Simulation summary

When substitutional vanadium on the Mo site in Hf₂MoO₆ (P-1) (site fraction 1/4) is calculated with HISS, the computed HOMO-LUMO energy gap ΔE_HL is 1.948 eV, the total magnetization of the cell is 7 μ_B and the maximum local spin moment is 1.919 μ_B.
When a S_C center (site 1 of 2) in carbon (R-3m) (x_S = 3.57%) is calculated with rVV10, the computed HOMO-LUMO energy gap ΔE_HL is 0.056 eV.